DFT results

formula  case  functional  remark  result
near-interfacial H_i defect in an a-Al2O3/a-InGaZn4O7 stack  3.9 Å deep in the amorphous InGaZn4O7 measured from interface #2, number of bonds: 1 to O for charge +1 e, 1 to In and 1 to Zn for charge -1 e  DFT-HSE06  one site in one model; one charge is only metastable; includes a wider rearrangement of the stack; its depth differs with its charge; this method missed its lab check  defect level (+1/0) above E_V of a-InGaZn4O7 4.85 eV; depth of the (+1/0) defect level below the conduction band edge of amorphous InGaZn4O7 -2.38 eV; defect level (+1/0) above E_V of a-Al2O3 5.06 eV; depth of the (+1/0) defect level below the conduction band edge of amorphous Al2O3 0.37 eV
missing O atom with H added, near the boundary of amorphous HfO2 on amorphous InGaZn4O7  at a depth of 1.8 Å in amorphous HfO2 from interface 1  DFT-HSE06  one site in one model; one charge is only metastable; the passivant doesn't stay bonded at the defect; includes a wider rearrangement of the stack; this method missed its lab check  defect level (+3/+2) above E_V of a-InGaZn4O7 5.61 eV; defect level (+3/+1) above E_V of a-InGaZn4O7 3.42 eV